DFT results

r2SCAN+rVV10 predicts that acetylacetone (enol) adsorbed on amorphous SiO2 with 2.1 OSiMe3 and 2.1 OH per nm² (non-dissociative adsorption, θ = 0.69 nm⁻²) (remark: one small patch, and a learned potential made the glass; the surface is metastable, as it has a lower form; at best metastable, as a reacted form is lower in r2SCAN+rVV10) has a total Bader charge summed over the adsorbate atoms, net of nuclear charge of 0.04 e and a vacuum level shift upon adsorption of -0.45 eV.

rev-vdW-DF2 predicts that Si3H8 on Si-terminated C54 TiSi2(111) with 10.3 preadsorbed Cl atoms per nm² (in-plane cell area 1.36 nm²) (remark: the surface itself rearranges; the layer rearranges into a lower form than its reference; an adsorbed state may be short-lived; it may split as it lands; the layer has a lower arrangement that the search missed; may include a further rebuilding of the surface) has a q_Bader(ads) of 0.01 e, an adsorption-induced work function shift Δφ of 0.00 eV and a highest-frequency harmonic mode of the adsorbate of 2161 cm-1.

r2SCAN+rVV10 gives NO on am-InGaZnO4 with a surface OH concentration of 6.9×10¹⁴ cm⁻² (non-dissociative adsorption, θ = 0.86 nm⁻²) (remark: one small patch, and a learned potential made the glass; the surface is metastable, as it has a lower form) a total Bader charge summed over the adsorbate atoms, net of nuclear charge of -0.07 e, a vacuum level shift upon adsorption of 0.01 eV and an adsorbate spin magnetic moment from Hirshfeld partitioning (absolute value) of 0.92 μB.

r2SCAN+rVV10 predicts that ZrCp(NMe2)3 adsorbed on bare α-Al2O3(0001) (coverage 0.73 per nm², intact) (remark: partly dissociated, with a bond stretched by over 18%; at best metastable, as a reacted form is lower in r2SCAN+rVV10) has a total Bader charge summed over the adsorbate atoms, net of nuclear charge of -0.17 e and a vacuum level shift upon adsorption of -0.55 eV.

rev-vdW-DF2 predicts that RuCp adsorbed on Ru(0001) precovered with 3.9 N per nm² (in-plane cell area 1.02 nm²) (remark: the search may have missed a lower arrangement of the layer) has a q_Bader(ads) of 0.47 e, an adsorption-induced work function shift Δφ of -1.00 eV and a highest-frequency harmonic mode of the adsorbate of 3155 cm-1.

rev-vdW-DF2 predicts that SiC_ads on iridium (211) has a q_Bader(ads) of 0.30 e, a change in work function due to adsorption of one adsorbate per 1.09 nm² of -0.07 eV and a highest-frequency harmonic mode of the adsorbate of 587 cm-1.

rev-vdW-DF2 gives TiH(CH3)Cl2(ads) on Al3Ti(110) with Al termination a q_Bader(ads) of -1.68 e, a change in work function due to adsorption of one adsorbate per 1.4 nm² of 0.06 eV and a highest-frequency harmonic mode of the adsorbate of 3008 cm-1.

rev-vdW-DF2 predicts that PH(ads) on RuAl(100) with Al termination has a q_Bader(ads) of -1.35 e, a change in work function due to adsorption of one adsorbate per 1.07 nm² of 0.37 eV and a highest-frequency harmonic mode of the adsorbate of 1655 cm-1.

r2SCAN+rVV10 predicts that GaMe3 adsorbed on bare α-MoO3(010) (non-dissociative adsorption, θ = 0.77 nm⁻²) (remark: the gap nearly closes, so it's sensitive to the cell and method; at best metastable, as a reacted form is lower in r2SCAN+rVV10) has a total Bader charge summed over the adsorbate atoms, net of nuclear charge of 0.16 e and a vacuum level shift upon adsorption of -0.13 eV.

r2SCAN+rVV10 gives Ti(OMe)4 adsorbed on bare TiN(100) (non-dissociative adsorption, θ = 0.86 nm⁻²) a total Bader charge summed over the adsorbate atoms, net of nuclear charge of -0.74 e and a ΔWF on adsorption of -0.40 eV.

r2SCAN+rVV10 predicts that AlMe2Cl adsorbed on bare β-Si3N4(0001) (non-dissociative adsorption, θ = 0.67 nm⁻²) (remark: the surface is metastable, as it has a lower form; at best metastable, as a reacted form is lower in r2SCAN+rVV10) has a total Bader charge summed over the adsorbate atoms, net of nuclear charge of 0.11 e and a vacuum level shift upon adsorption of -0.91 eV.

r2SCAN+rVV10 gives SiH2Cl2 adsorbed on freestanding monolayer h-BN (non-dissociative adsorption, θ = 0.74 nm⁻²) a total Bader charge summed over the adsorbate atoms, net of nuclear charge of 0.00 e and a vacuum level shift upon adsorption of -0.08 eV.

r2SCAN+rVV10 gives AlEt3 adsorbed on Ge(100)-(2×1), with one Cl on each dimer atom (coverage 0.78 per nm², intact) (remark: at best metastable, as a reacted form is lower in r2SCAN+rVV10) a total Bader charge summed over the adsorbate atoms, net of nuclear charge of 0.03 e and a vacuum level shift upon adsorption of 0.17 eV.

r2SCAN+rVV10 gives Co(CO)3(NO) adsorbed on bare cubic TaN(100), distorted (coverage 0.65 per nm², intact) (remark: a lower magnetic state wasn't used; distant slab atoms move, so it may depend on the cell's size; the thin slab distorts; the surface is metastable, as it has a lower form) a total Bader charge summed over the adsorbate atoms, net of nuclear charge of -2.70 e and a ΔWF on adsorption of 1.12 eV.

rev-vdW-DF2 gives SiH2F(ads) on NiSi2(111) with Si termination a q_Bader(ads) of 0.04 e, a change in work function due to adsorption of one adsorbate per 1.15 nm² of 0.19 eV and a highest-frequency harmonic mode of the adsorbate of 2141 cm-1.

r2SCAN+rVV10 gives BMe3 adsorbed on hydroxylated anatase TiO2(001), with 4.7 terminal OH per nm² (non-dissociative adsorption, θ = 0.78 nm⁻²) (remark: the real surface's reconstruction is left out) a total Bader charge summed over the adsorbate atoms, net of nuclear charge of 0.00 e and a vacuum level shift upon adsorption of 0.27 eV.

r2SCAN+rVV10 gives N adsorbed on Si(100)-(2×1):F, one F per dimer atom (adsorbate surface density 0.85 × 10¹⁸ m⁻²) (remark: the gap nearly closes, so it's sensitive to the cell and method; a bond of the surface opens) a total Bader charge summed over the adsorbate atoms, net of nuclear charge of -2.03 e, a vacuum level shift upon adsorption of 0.17 eV and an adsorbate spin magnetic moment from Hirshfeld partitioning (absolute value) of 0.31 μB.

rev-vdW-DF2 predicts that CHCHCCH on a tetragonal MoSi2(110) surface terminated by both Mo and Si atoms has a q_Bader(ads) of -2.57 e, a change in work function due to adsorption of one adsorbate per 1.25 nm² of -0.18 eV and a highest-frequency harmonic mode of the adsorbate of 3032 cm-1.

r2SCAN+rVV10 gives HfCl4 adsorbed on hydroxylated m-HfO2(001), 7.6 bridging OH nm⁻² (non-dissociative adsorption, θ = 0.95 nm⁻²) (remark: partly dissociated, with a bond stretched by over 18%) a total Bader charge summed over the adsorbate atoms, net of nuclear charge of -0.10 e and a vacuum level shift upon adsorption of 1.28 eV.

r2SCAN+rVV10 predicts that aniline adsorbed on bare Rh(111) (coverage 1.01 per nm², intact) has a total Bader charge summed over the adsorbate atoms, net of nuclear charge of -0.12 e and a ΔWF on adsorption of -1.53 eV.

r2SCAN+rVV10 gives tBuOH adsorbed on bare CoSi2(111), ending in a Si-Co-Si trilayer (non-dissociative adsorption, θ = 0.91 nm⁻²) a total Bader charge summed over the adsorbate atoms, net of nuclear charge of -0.08 e and a ΔWF on adsorption of -1.39 eV.

rev-vdW-DF2 gives BBB* on Si-terminated t-WSi2(112) a q_Bader(ads) of -2.15 e, a change in work function due to adsorption of one adsorbate per 1.24 nm² of 0.19 eV and a highest-frequency harmonic mode of the adsorbate of 1046 cm-1.

rev-vdW-DF2 predicts that CCN(ads) on NbSi2(10-12) with Si termination (remark: the surface itself rearranges) has a q_Bader(ads) of -2.86 e, a change in work function due to adsorption of one adsorbate per 1.53 nm² of -0.12 eV and a highest-frequency harmonic mode of the adsorbate of 1277 cm-1.

r2SCAN+rVV10 predicts that HfCl4 on the bare (010) surface of orthorhombic NiSi (Pnma, b the shortest lattice parameter) (non-dissociative adsorption, θ = 0.89 nm⁻²) (remark: the thin slab distorts; the surface is metastable, as it has a lower form) has a total Bader charge summed over the adsorbate atoms, net of nuclear charge of -0.45 e and a ΔWF on adsorption of 0.09 eV.